Calculated properties

crystal; symmetry; system; functional; remark; result
YLaTe₃; Cmcm; -; HSE06 with spin-orbit coupling where it matters, averaged at 300 K, over all directions; -; direction-averaged hole mass from HSE06 0.38 m_0
TaHf₇O₁₆; P1; -; r²SCAN; -; formation energy from the elements -3.63 eV per atom
Zn3BeTe4; P-43m; -; an optimally tuned hybrid (PBE-based, with a spin-orbit correction); -; calculated optimally tuned hybrid-functional separation between the lowest direct gap and the fundamental gap 0.03 eV
CuNb₄Si; P4/mcc; -; r²SCAN; -; "density 7.93 g/cc; E_compound − E_competing phases 52 meV atom⁻¹; crystal binding energy relative to isolated atoms 6.00 eV per atom; total DOS at the Fermi energy 0.85 per eV per atom"
NiCaF₆; R3̄; -; r²SCAN; -; net spin moment 0.00 μB per atom
AgPS; I4̄; -; r²SCAN+rVV10; no self-trapped carrier was found; self-trapping energy of the hole polaron 0.00 eV
Rb₂TiO₃ (rubidium metatitanate); Cmce; (010) surface plane; r²SCAN+rVV10; -; E_surf 0.29 J/m²
Ga₃Ca₇N₂; Cmmm; neutral N vacancy defect; r²SCAN; -; change in net magnetic moment per vacancy 0.00 μB
CaGaN; P4/nmm; -; r²SCAN+rVV10; -; "weighted surface energy of the Wulff shape 0.88 J/m²; fractional area of the dominant set of symmetry-equivalent faces on the Wulff polyhedron 68 %; flatness of the equilibrium crystal shape 1; Wulff shape elongation 1.351; sphericity (Wulff construction) 0.82; 5 nm particle formation energy -0.781 eV per atom"
Pt₂Ca₂Ge(101) surface; C2/c; -; DFT-LDA; -; electron work function 3.61 eV
IrMnNdSi₂; P4/nmm; -; r²SCAN; -; "G 51 GPa; elastic modulus 133 GPa"
ZnRh₃Sr₂; R3̄m; -; r²SCAN+rVV10; -; atomic volume 18.8 Å³ per atom